Crystal, Symmetry, System, Method, Workfunction [eV]
L21 Rh2MnAl(111), -, a half-occupied layer of Rh termination above Al, DFT-r2SCAN, 4.5
TiRuGe(011), Ima2, Ge termination above Ti2Ru2, DFT-r2SCAN, 4.4
MnCo3(10-10), P-6m2, 2 Co termination above MnCo, DFT-r2SCAN, 4.8
YNi2(111), Fd-3m, Y termination above 3 Ni, DFT-r2SCAN, 2.6
BaCuSn2, Cmcm, "(010) surface, ending in Ba over Sn", DFT-r2SCAN, 1.8
pyrite-type ruthenium disulphide(111), -, 3 S termination above S, DFT-r2SCAN, 5.8
oP10-chromium tetraboride(100), -, a half-occupied layer of Cr termination above B, DFT-r2SCAN, 4.2
ZnNi2O3(O2), C2/m, "(100) slab, Zn termination above O", DFT-r2SCAN, 4.7
Ni7PdSi8(010), P-1, Si termination above Pd, DFT-r2SCAN, 4.8
Y2ScIrGa3Ge2(001), Amm2, 2 Ga termination above Ir, DFT-r2SCAN, 4.6
Ti5CN4(011), Immm, "N termination above Ti, N, Ti, N, Ti and N", DFT-r2SCAN, 3.8
Y4GeS3, I4/mmm, "(100) surface, ending in Y4GeS3 over Y4GeS3", DFT-r2SCAN, 2.7